## K2O [Pnma]
r²SCAN results
E_f: -1.14 eV per atom
experiment: K2O (anti-fluorite, Fm-3m): formation enthalpy = -86.4 kcal/mol (298 K)

## Co5Nb [P-62m]
PET-OMat-S (machine-learned potential) results
cell volume per atom: 11.7 Å³ per atom

## Nb11Os [Immm], at 3 GPa
HISS results
computed VBM–CBM gap: 0.00 eV

## GaSc2 [I4/mmm]
MACE-MPA-0 (machine-learned potential) results
B_0: 66 GPa

## KLiTa2O6 [Pmm2]
GGA-PBEsol results
average electron effective mass: 0.46 m_0

## Mg2STe3Zn2 [Pmm2], +3% axial strain in the [100] direction
PBEsol+U results
computed E_g (direct): 1.344 eV

## AsCsZn [P-6m2]
vdW-DF3-opt2 results
E_f: -0.50 eV per atom

## BaCdPt4 [F-43m], -2% biaxial strain parallel to (001)
HSE results
softest optical mode frequency at q = 0 (negative if unstable): 62.49 cm^-1

## Cu2NiO4Si [P2/m], +0.8% axial strain in the [001] direction
PBE0 results
softest optical mode frequency at q = 0 (negative if unstable): 109.2 cm^-1

## Hf4S5Te3 [Pm], +1.6% uniaxial strain along [100], other dimensions held
rVV10 results
computed VBM–CBM gap: 0.00 eV

## O6Sn2Ti [P-31m]
HSE results
computed VBM–CBM gap: 3.98 eV

## Ga3Ru2 [I4/mmm]
SevenNet-l3i5 (machine-learned potential) results
remark: without LO-TO splitting
highest optical phonon frequency at Γ: 254 cm^-1

## RbSiH2 [C2]
r2SCAN+D4 results
static dielectric constant: 5.3

## half-Heusler AsLiZn [F-43m], +2% axial strain in the [110] direction
r²SCAN results
computed VBM–CBM gap: 1.12 eV
experiment: unstrained AsLiZn (F-43m): band gap = 1.51 eV

## AgBaLaS3 [Cmcm]
r2SCAN+SOC results
harmonic average of the effective mass of holes over crystal directions: 0.664 m_0

## Cu3SbTe4 [I-42m]
HSE12s results
cell volume per atom: 28.4 Å³ per atom